Simulation summary

HSE06 run on CsFe3Se2O6F6 [P-3m1], (11-22) surface, O-terminated, with half a layer of F, O, half a layer of Se, Fe, half a layer of F, F, O, O, CsFe and O beneath, from the bulk band edges finished: electron affinity = 4.83 eV
r2SCAN run on LiInW2O8 (lithium indium tungstate) [C2/c], (130) surface, terminated by O (out of LiO), with half a layer of O, half a layer of In2W2O2, O, half a layer of O, O, O, Li (out of LiO) and WO beneath, from the bulk band edges finished: electron affinity = 5.02 eV
HSE06 run on barium iron oxide (BaFe4O7) [P6_3/m], (0001) surface, Fe-terminated, with 3 O beneath, from the bulk band edges finished: electron affinity = 2.35 eV
r2SCAN+U run on barium manganese platinum oxide (Ba3Mn2PtO9) [R-3m], (10-14) surface, terminated by half a layer of Mn2O2, with 2 O beneath, from the bulk band edges finished: electron affinity = 3.89 eV
r2SCAN+rVV10 run on strontium phosphide (Sr3P4) [Fdd2], (100) surface, P-terminated, with P and 3 Sr beneath, from the bulk band edges finished: electron affinity = 2.61 eV
r2SCAN+rVV10 run on HgC4N3H5Cl2 [P2_1/m], (011) surface, terminated by H (out of NH2), with H (out of HCl2), 2 C (out of C3N), CNH (out of HgC2N2H2), CN (out of C3N), Cl (out of HCl2), NH (out of NH2) and H beneath, from the bulk band edges finished: electron affinity = 2.71 eV
HSE06 run on KNbS2 [P63/mmc], (10-10) surface, ending in half a plane of KNb over S, from the bulk band edges finished: electron affinity = 1.46 eV
HSE06 run on yttrium magnesium indium telluride (YMgInTe3) [Cmcm], (130) surface, Mg-terminated, with In beneath, from the bulk band edges finished: electron affinity = 3.07 eV